Computed values

crystal & system & theory & remark & adsorption energy (negative if bound) [eV] \\
\hline
Ni(CO)4 on the (101) face of low-cristobalite SiO2 bearing 4.9 single silanol groups per nm² & undissociated, 0.61 molecules/nm² & rev-vdW-DF2//r2SCAN+rVV10 & the same calculation in r2SCAN+rVV10 missed its lab check & -0.37 \\